Simulation summary

[r2SCAN+rVV10] SrCaSb₂As₂ (Pm): wavelength (dip in reflectance) = 400 nm, reflectance (dip in reflectance) = 39 %
[r²SCAN] RhAuAl₂ (P4/mmm): unscreened plasma energy of free electrons = 6.92 eV, least unscreened plasma energy over polarisations = 6.53 eV, lowest plasmon = 17.63 eV, plasmonic quality −ε1/ε2 at 633 nm = 0.43, sunlight absorbed by an opaque piece = 32 %, daylight through a 10 nm film = 35 %
[r²SCAN] La2RuCu3Sn4 (P-4m2): mean Bader basin volume (La) = 23.3 Å³, mean Bader basin volume (Ru) = 22.3 Å³, mean Bader basin volume (Cu) = 17.0 Å³, mean Bader basin volume (Sn) = 24.2 Å³
[r2SCAN+rVV10] Ag₂CuAlTe₄ (I4̄): colour CIELAB (L*) = 32, colour CIELAB (a*) = 8, colour CIELAB (b*) = -26, colour CIELAB (C*) = 27
[r2SCAN+U] CdVO₃ (Pnma): elastic constant (C44) = 31.3 GPa, elastic constant (C55) = 35.2 GPa, elastic constant (C66) = 42.5 GPa
[r2SCAN+U+rVV10] Cr₃SeI₄Cl₃ (P3m1): mean spins with what they induce (Cr) = 3 μB
[r²SCAN] Zr5Ru4Pd (P4/mmm): reflectance (450 nm) = 45 %, reflectance (550 nm) = 48 %, reflectance (633 nm) = 53 %, reflectance (650 nm) = 54 %
[r²SCAN] Cs₃Sc₂ZrTe₆ (C2/m): mean spins with what they induce (Zr) = 0.49 μB
[r²SCAN] MgPtZn (P6̄2m): absorption of a small sphere in water (400 to 700 nm) = 20 μm²/μm³, absorption of a small sphere in water (700 to 1350 nm) = 3.2 μm²/μm³
[r²SCAN] YCuS2 (P-421m): field gradient Vzz (S) = 5.46 ×10²¹ V/m², field gradient's asymmetry (S) = 0.54, quadrupole coupling size (S) = 9.17 MHz, highest NQR line (S) = 4.80 MHz
[r²SCAN] Zr₅Al₂Sn (I4/mcm) (remark: metallic, and in good metals electrons carry most of the heat): bulk over shear modulus = 1.82, longitudinal sound speed = 5.46 km/s, transverse sound speed = 3.07 km/s, mean sound speed = 3.42 km/s, Debye temperature = 366 K, minimum lattice thermal conductivity = 0.84 W/(m K)
[r²SCAN] Sr₂CuO₃ (Immm): mean Bader charge (Sr) = 1.56 e, mean Bader charge (Cu) = 0.93 e, mean Bader charge (O) = -1.35 e
[r²SCAN] Sr₁₄Nb₆O₂₉ (P1): volume = 15.7 Å³/atom
[r²SCAN] Ca₂(O₂)F₂ (C2/m): hole mass (along a) = 1.1 m_e, hole mass (along b) = 1.8 m_e
[r2SCAN shifted to the HSE06 gap] CaNb(PO4)2 (C2/m): refractive index at 589 nm (at 19° from c) = 1.77, refractive index at 589 nm (at 11° from b) = 1.80, refractive index at 589 nm (at 21° from a) = 1.85
[r2SCAN+rVV10] CsNd₂CuS₄ (Cmcm) (remark: 4f levels left out): energy above hull = 0.0 meV/atom, density = 4.95 g/cm³
[r2SCAN+rVV10] La₂IrS (R3̄m): resistivity times mean free path along worst axis = 21.0 ×10⁻¹⁶ Ω m²
[r²SCAN] P3-NaVS₂: gap slope with pressure = -35.2 meV/GPa, calculated gap slope with log volume = 2.14 eV, calculated least direct gap slope with log volume = 1.60 eV, log moment slope with log volume = 0.32, hydrostatic bulk modulus = 60.8 GPa
[r2SCAN+rVV10] YRhBi₂ (I4/mmm): states at the Fermi level = 0.53 per eV per atom
[HSE] Na₂NpS₃ (C2/m): calculated band gap = 2.59 eV
[r2SCAN+rVV10] Ta2PtSe4S2 (C2/m): reflectance (450 nm) = 35 %, reflectance (550 nm) = 34 %, reflectance (633 nm) = 33 %, reflectance (650 nm) = 32 %
[r²SCAN] TaNbNi4Ir2 (Amm2): colour CIELAB (L*) = 82, colour CIELAB (a*) = -1, colour CIELAB (b*) = 1, colour CIELAB (C*) = 1
[r²SCAN] YSc₂MgPt₄ (R3̄m): mean Bader charge (Y) = 1.78 e, mean Bader charge (Sc) = 1.66 e, mean Bader charge (Mg) = 1.62 e, mean Bader charge (Pt) = -1.68 e
[r²SCAN] LaAg₂Al₂ (P4/nmm): volume = 21.4 Å³/atom
[r²SCAN] Cs₄SrPu₃O₁₂ (Im3̄m): sizes of spin moments (with spin-orbit coupling, Pu) = 1.82 μB, net spin moment (with spin-orbit coupling) = 5.64 μB per formula unit
[r²SCAN] Sr₅Au₄Sn (P4/mmm), 119Sn Mössbauer effect: isomer shift against CaSnO3 or SnO2 (Sn) = 2.25 mm/s, quadrupole splitting (Sn) = 1.57 mm/s, field gradient Vzz (Sn) = -18.9 ×10²¹ V/m², field gradient's asymmetry (Sn) = 0.00
[r2SCAN+U+rVV10] Cs₂InCrCl₆ (Fm3̄m): nearest neighbours (Cr–Cl) = 2.38 Å, nearest neighbours (In–Cl) = 2.88 Å, nearest neighbours (Cs–Cl) = 3.73 Å
[r²SCAN] HfTiAl₂ (P4/mmm): colour CIELAB (L*) = 75, colour CIELAB (a*) = 1, colour CIELAB (b*) = 2, colour CIELAB (C*) = 3
[r²SCAN] Ba2Au7Ge (P-4m2): wavelength (dip in reflectance) = 740 nm, reflectance (dip in reflectance) = 53 %
[r²SCAN] Mg2Sc3CrS8 (R-3m): distance to the next valence band of its spin = 0.00 eV
[r2SCAN+rVV10] C₃₂H₂₂Cd₂N₆O₁₄ (P1̄): energy above hull = 298 meV/atom, cohesive energy = 5.17 eV/atom, density = 1.94 g/cm³
[r²SCAN] IrPt (P4/nmm): mean interband ε2 from 800 to 2500 nm = 98